[r²SCAN] Ba2Ir3Al9 in C2/c, no. 15: Ba 5p orbital occupancy per atom = 5.9, occupied Ba 5p band centre relative to EF = -13.05 eV, Ir 5d orbital occupancy per atom = 8.2, occupied Ir 5d band centre relative to EF = -2.85 eV, Al 3p orbital occupancy per atom = 2.2, occupied Al 3p band centre relative to EF = -3.30 eV
[r²SCAN] Ti5Zn3 in P4/mmm, no. 123: electronic DOS at the Fermi energy = 0.74 per eV per atom